First-principles data

At the rev-vdW-DF2 level, an ordered monolayer of the alcohol C4H10O (R-OH → RO* + ½ H2, R = butyl) on clean Co(0001) (molecular coverage 3.81 nm⁻², 1 per periodic cell) (remark: not checked against measurements; uncertain by about 0.2 μB) shows a change in the ferromagnetic slab's spin moment on coating of 0.1 μB per molecule.